Formula	Case	Theory	Remark	Thermochemical onset at 0 K [eV]
reaction Co(CO)$_{2}$(NO)(thf)(g) + e⁻ → Co(CO)$_{2}$(NO)⁻(g) + THF(g)	thf: tetrahydrofuran	r²SCAN-D4//ωB97X-D3(BJ)	not checked against measurements	-1.19
gas-phase dissociative electron attachment e⁻ + ScCl2(NMe2) → ScCl(NMe2) + Cl⁻	-	CCSD(T)//ωB97X-D3(BJ)	not checked against measurements	1.91